Simulation summary

We ran SG4 on a neutral Ru-on-Mo antisite (site 2 of 2) in NbMo2RuN4 (P3m1) (32-atom cell, from the pure elements) and found that its E_form is 2.0 eV. When a neutral vacancy on the Cs sublattice (V_Cs) in CsTlBr2 (cesium thallium bromide) (No. 166) (relative to the pure elements, supercell of 28 atoms) is calculated with DFT-r2SCAN, the E_form is 4.6 eV. When a neutral vacancy on the Al sublattice (V_Al) in intermetallic Pt2Al (No. 139) (Al-rich limit, 27-atom supercell) is calculated with DFT-r2SCAN (remark: doubtful), the E_form is 2.7 eV. We ran PET-OMat-S (machine-learned potential) on a neutral Nb antisite on the Al site (Nb_Al) (site 1 of 4) in intermetallic NbMoCoAl9 (No. 149) (relative to the pure elements, supercell of 36 atoms) and found that its E_form is 0.0 eV. We ran r2SCAN+rVV10 on a neutral Se antisite on the Te site (Se_Te) (site 2 of 3) in K2Sb2SeTe3 (No. 1) (relative to the pure elements, supercell of 32 atoms) and found that its E_form is -0.5 eV. We ran DFT-r2SCAN on a neutral Au-on-Al antisite (site 2 of 3) in Sr2MgAu3Al4 (P-4m2) (30-atom cell, from the pure elements) and found that its E_form is 0.6 eV. We ran DFT-HSE06 on a neutral vacancy on the Rh sublattice (V_Rh) in intermetallic Mg4Rh2AuCu (No. 166) (relative to the pure elements, supercell of 32 atoms) (remark: doubtful: it includes the strain energy of another functional's geometry) and found that its E_form is 1.2 eV. We ran DFT-HSE06 on a neutral vacancy on the Mg sublattice (V_Mg) in MgCrGaS4 (magnesium chromium gallium sulfide) (No. 74) (relative to the pure elements, supercell of 28 atoms) (remark: doubtful: it includes the strain energy of another functional's geometry) and found that its E_form is 5.6 eV. We ran DFT (LDA) on a neutral vacancy on the P sublattice (V_P) (next to 3 Ga and 1 In) in InGa2P3 (indium gallium phosphide) (No. 3) (relative to the pure elements, supercell of 24 atoms) (remark: doubtful: it includes the strain energy of another functional's geometry) and found that its E_form is 2.8 eV. We ran MACE-MPA-0 (machine-learned potential) on a neutral vacancy on the Al sublattice (V_Al) in Ti6Al2N (titanium aluminum nitride) (No. 225) (relative to the pure elements, supercell of 36 atoms) and found that its E_form is 3.4 eV. When a neutral Sn antisite on the Ge site (Sn_Ge) (site 2 of 6) in ordered Sn0.4Ge0.6 (No. 8) (Sn-rich limit, 30-atom supercell) is calculated with DFT-r2SCAN, the E_form is 0.3 eV. When a neutral Li interstitial (Li_i) in MgZn4Se4Te (No. 8) (relative to the pure elements, supercell of 30 atoms) is calculated with DFT-PBEsol, the E_form is 0.5 eV. We ran DFT-HSE06 on a neutral Ga antisite on the Y site (Ga_Y) (14-fold site) in intermetallic Y4Ag2InGa (No. 166) (relative to the pure elements, supercell of 32 atoms) (remark: doubtful: it includes the strain energy of another functional's geometry) and found that its E_form is 1.2 eV. When a neutral Ti antisite on the Nb site (Ti_Nb) in SrTi2Nb2O6 (strontium titanium niobium oxide) (No. 123) (relative to the pure elements, supercell of 44 atoms) is calculated with DFT-HSE06 (remark: doubtful: it includes the strain energy of another functional's geometry), the E_form is -0.7 eV. When a neutral vacancy on the Au sublattice (V_Au) (site 2 of 2) in intermetallic CrAu3 (No. 139) (Au-rich limit, 32-atom supercell) is calculated with r2SCAN+rVV10 (remark: doubtful: it includes the strain energy of another functional's geometry), the E_form is 1.1 eV. When a neutral vacancy on the Mo sublattice (v_Mo) in ordered V3W0.5Mo0.5 (No. 38) (relative to the pure elements, supercell of 32 atoms) is calculated with DFT-HSE06 (remark: doubtful: it includes the strain energy of another functional's geometry), the E_form is 3.7 eV.